- Au2MgO4 (C2/c), neutral V_Mg defect, 28-atom supercell, elemental reference states: GGA-PBEsol (remark: doubtful: it relaxed to a cell whose proportions differ from the given one's by over 8%) E_f 8.00 eV
- Cu2OSc6 (P21/c), neutral H_i defect, 36-atom supercell, elemental reference states: HSE06 hybrid DFT (remark: doubtful: it includes the strain energy of another functional's geometry) E_f -0.45 eV
- InSc6Zn (P4/mmm), neutral V_In defect, 32-atom supercell, elemental reference states: r2SCAN+SOC (remark: doubtful: it includes the strain energy of another functional's geometry) E_f 4.09 eV
- Al4In2P5Sb (Cm), neutral P_Al defect (site 4 of 4), 36-atom supercell, elemental reference states: HSE06 hybrid DFT (remark: doubtful: it includes the strain energy of another functional's geometry) E_f 3.32 eV
- Ag2MoPd9 (P4/mmm), neutral V_Pd defect (site 2 of 4), 24-atom supercell, elemental reference states: BEEF-vdW (remark: doubtful: it includes the strain energy of another functional's geometry) E_f 0.77 eV
- GaAl5P3As3 (Pmm2), neutral P vacancy (site 3 of 3), 24-atom cell, from the pure elements: r2SCAN meta-GGA E_f 3.93 eV
- Ba3NaO6Sb (R-3c), neutral V_Na defect, 44-atom supercell, elemental reference states: GGA-PBEsol E_f 3.73 eV
- Ag2GaAlSe4 (I-4), neutral Ag-on-Ga antisite, 32-atom cell, from the pure elements: AM05 (remark: doubtful: it includes the strain energy of another functional's geometry) E_f 2.42 eV
- As7Ga8Sb (Pm), neutral As_Ga defect (site 4 of 8), 32-atom supercell, elemental reference states: HSE06 hybrid DFT (remark: doubtful: it includes the strain energy of another functional's geometry) E_f 2.37 eV
- AlAs6In6Sb (R3m), neutral V_As defect (site 2 of 6), 42-atom supercell, elemental reference states: GGA-PBEsol (remark: doubtful: it relaxed to a cell whose proportions differ from the given one's by over 8%) E_f 2.24 eV
- BFe6Ge2 (P-62m), neutral V_Ge defect, 27-atom supercell, elemental reference states: PET-OMat-S (machine-learned potential) E_f 1.68 eV
- ScZr4 (C2/m), neutral H_i defect, 30-atom supercell, Sc-rich conditions: HSE06 hybrid DFT (remark: doubtful: it includes the strain energy of another functional's geometry) E_f -0.86 eV
- HfMo2N2Ti (Pm), neutral V_Hf defect, 24-atom supercell, elemental reference states: HSE06 hybrid DFT (remark: doubtful: it includes the strain energy of another functional's geometry) E_f 2.55 eV
- As3Sc8SeTe3 (R-3m), neutral Te_i defect, 30-atom supercell, elemental reference states: HSE06 hybrid DFT (remark: doubtful: it includes the strain energy of another functional's geometry) E_f -3.57 eV
- Ge3Sc10Te3 (P-62m), neutral V_Sc defect (next to 2 Ge, 10 Sc and 3 Te), 32-atom supercell, elemental reference states: r2SCAN meta-GGA E_f 1.59 eV
- HfSn3S7Se (R3m), neutral Sn interstitial, 24-atom cell, from the pure elements: optB86b-vdW (remark: doubtful: it includes the strain energy of another functional's geometry) E_f -0.66 eV